α-cristobalite SiO2(101) slab terminated by 4.9 single Si–OH groups per nm² of surface, etch step (*O)SiF3 + CH2F2(g) → *OCH2F + SiF4(g) (CH2F2 breaking the last Si-O back bond; once the site has reacted with 2 HF), 1.63 nm² cell by HSE06-D3(BJ)//r2SCAN+rVV10 with a CCSD(T) cluster correction (remark: not checked against measurements) => adsorption energy before reaction (negative if bound) -0.33 eV, reaction energy (from the separated reactants to the separated products) -0.01 eV, reaction energy (from the separated reactants to the adsorbed products, before desorption) -0.43 eV, desorption energy of the gaseous product 0.42 eV
H-covered Si(110) surface, apart from the reacting sites, reaction SiH3CH3(g) → SiH3* + CH3* (dissociative adsorption) at two bonded surface atoms (bare Si and bare Si), 1.25 nm² cell by HSE06-D3(BJ)//r2SCAN+rVV10 (remark: not checked against measurements) => adsorption energy before reaction (negative if bound) -0.62 eV, reaction energy (from the separated reactants to the product) -2.46 eV